| compound | space group | method | calculated band gap Eg [eV] |
|---|---|---|---|
| MgCaNi2P2 | P-3m1, trigonal | r2SCAN+rVV10 | 0.0 |
| CsO | Cmce, orthorhombic | HSE06 | 3.3 |